Simulation summary

Compound & Case & Theory & Remark & Result \\
\hline
ZrCl4/NiSi(010) adsorption system, bare substrate, Pnma axes with b < a and b < c & molecular adsorbate, areal density 0.89 nm⁻² & rev-vdW-DF2 & may include a relaxation of the slab itself; the thin slab distorts; the surface is metastable, as it has a lower form; a bond of the surface opens & shortest bond from adsorbate Zr to surface Ni 2.88 Å \\
ZrCl4/Ni(111), clean surface & molecular adsorbate, areal density 1.20 nm⁻² & r2SCAN+rVV10 & - & shortest bond from adsorbate Zr to surface Ni 2.24 Å; shortest bond from adsorbate Cl to surface Ni 2.39 Å; largest change in Zr-Cl bond length on adsorption 0.229 Å \\